First-principles data

DFT-PBEsol predicts that the neutral point defect V_Bi (5-fold site) in a sheet of bismuth(III) telluride (Bi2Te3) (supercell of 30 atoms) has a calculated gap between filled and empty levels of 0.243 eV.
CAM-B3LYP predicts that Mg4Ac8Ni4O23N (P4mm) (remark: doubtful: the cell's symmetry or starting geometry may have kept it from a lower structure) has a calculated gap between filled and empty levels of 0.000 eV.
DFT-PBEsol predicts that Cd2HgS2Te (Imm2) has a calculated gap between filled and empty levels of 0.026 eV.
DFT-PBEsol gives a neutral P-on-Sb antisite (site 1 of 2) in In3Ga2P2Sb3 (C2) (30-atom cell) a calculated gap between filled and empty levels of 0.029 eV.
HSE12 gives O substituting for F (3-fold site) in NiF4 (P-1) (1 in 28) a calculated gap between filled and empty levels of 3.698 eV, a net spin moment of the cell of 15 μB and a largest spin moment on one atom of 1.845 μB.
DFT (LDA) gives the neutral point defect Cu_i in dicalcium plumbide (Ca2Pb) (Pnma) (supercell of 24 atoms) a calculated gap between filled and empty levels of 0.000 eV.
DFT-PBEsol predicts that the point defect Si_Ga (site 2 of 3) in InGa3Sb4 (Pm) (substitution level 1/12) has a calculated gap between filled and empty levels of 0.000 eV.
DD-RSH-CAM gives the point defect Sn_As in thortveitite-type calcium pyroarsenate (C2/m) (substitution level 1/6) a calculated gap between filled and empty levels of 5.801 eV, a net spin moment of the cell of 1 μB and a largest spin moment on one atom of 0.881 μB.
DFT-HSE06 gives the neutral point defect V_Sn (site 5 of 5) in Sn5Ge2Si9 (P1) (supercell of 32 atoms) a calculated gap between filled and empty levels of 0.000 eV.
DFT-PBEsol predicts that the point defect Bi_Se (next to 4 Cd) in Cd3ZnS2Se2 (P3m1) (substitution level 1/8) (remark: doubtful: the moment doesn't fit the electron count, so bands are partly filled on this k-mesh) has a calculated gap between filled and empty levels of 0.000 eV.
GW (G₀W₀@r2SCAN) gives As substituting for Sb in tetradymite-type Sb2SeTe2 (R-3m) (3.85% As) a calculated gap between filled and empty levels of 0.179 eV.
DFT (LDA) predicts that In6GaP4As3 (P1) has a calculated gap between filled and empty levels of 0.000 eV.
DFT-HSE06 gives a vanadium dopant on a Zn site in zinc aluminate spinel (substitution level 1/8) (remark: doubtful: the run may have ended in a false, metastable or unconverged electronic or spin state) a calculated gap between filled and empty levels of 1.020 eV.
DFT (LDA) gives Pb7SnS8 (P4/mmm) a calculated gap between filled and empty levels of 0.000 eV.
DFT-HSE06 predicts that KVS2O8 (R-3) has a calculated gap between filled and empty levels of 3.350 eV and a largest spin moment on one atom of 1.684 μB.
DFT-HSE06 gives Pb substituting for Sn in Cu2ZnSnSSe3 (P1) (1 in 4) a calculated gap between filled and empty levels of 0.365 eV.
PBE0 gives the point defect Nb_Hf (site 3 of 3) in Hf3TiO8 (Pm) (substitution level 1/12) a calculated gap between filled and empty levels of 2.570 eV, a net spin moment of the cell of 1 μB and a largest spin moment on one atom of 0.692 μB.
HSE03 predicts that a neutral O vacancy (site 3 of 3) in CaMoSiO5 (C2/c) (32-atom cell) has a calculated gap between filled and empty levels of 0.820 eV and a largest spin moment on one atom of 1.208 μB.
DD-r2SCANH gives Rh substituting for Cu in CuCNS (P63mc) (5.56% Rh) a calculated gap between filled and empty levels of 2.550 eV, a net spin moment of the cell of 2 μB and a largest spin moment on one atom of 1.377 μB.
DFT-HSE06 predicts that the neutral point defect V_In (site 6 of 6) in In2NAs (P1) (supercell of 24 atoms) (remark: doubtful: the moment doesn't fit the electron count, so bands are partly filled on this k-mesh) has a calculated gap between filled and empty levels of 0.000 eV, a net spin moment of the cell of 2.002 μB and a largest spin moment on one atom of 0.553 μB.
HISS gives the point defect Y_Mo in tetragonal strontium molybdate (12.5% Y substitution) a calculated gap between filled and empty levels of 1.092 eV, a net spin moment of the cell of 3 μB and a largest spin moment on one atom of 0.694 μB.
DD-r2SCANH predicts that LaBiO4 (P21/c) has a calculated gap between filled and empty levels of 2.680 eV.
DFT-PBEsol gives the point defect I_Se in a sheet of ZrSeTe (substitution level 1/12) a calculated gap between filled and empty levels of 0.000 eV.
DFT-HSE06 gives a neutral In-on-Sb antisite (site 1 of 2) in In4GaAs2Sb3 (I-4m2) (30-atom cell) a calculated gap between filled and empty levels of 0.000 eV.
DFT-PBEsol predicts that the point defect Ti_Zr in ZrRh3B (Pm-3m) (12.5% Ti substitution) has a calculated gap between filled and empty levels of 0.000 eV.
r2SCAN+D3(BJ) gives a neutral Ga vacancy (site 2 of 3) in Ga7P6As (R3) (28-atom cell) (remark: doubtful: a missing or small moment may come from starting with too little spin, or none) a calculated gap between filled and empty levels of 0.000 eV.
DFT-HSE06 predicts that Re substituting for Pb in beta-PbO (Pbcm) (1 in 16) has a calculated gap between filled and empty levels of 0.351 eV, a net spin moment of the cell of 1 μB and a largest spin moment on one atom of 0.073 μB.
DFT-PBEsol gives the point defect Ni_In in wolframite indium tantalate (P2/c) (substitution level 1/4) a calculated gap between filled and empty levels of 0.000 eV.
DFT-PBEsol gives the point defect Mo_Si (site 3 of 3) in open-framework silicon (Si24) (substitution level 1/36) a calculated gap between filled and empty levels of 0.195 eV.
DFT (LDA) gives the point defect Ga_Al (next to 3 C) in Al6C3N2 (R-3m) (substitution level 1/24) a calculated gap between filled and empty levels of 0.019 eV.
M06-SX gives the neutral point defect P_Ga (site 4 of 4) in Ga4AlP2As3 (Imm2) (supercell of 50 atoms) a calculated gap between filled and empty levels of 0.944 eV.
HSE03 predicts that S substituting for Se (site 1 of 3) in a sheet of W2Se3Te (5.56% S) (remark: doubtful: the result may owe much to the strain of another method's geometry) has a calculated gap between filled and empty levels of 0.279 eV.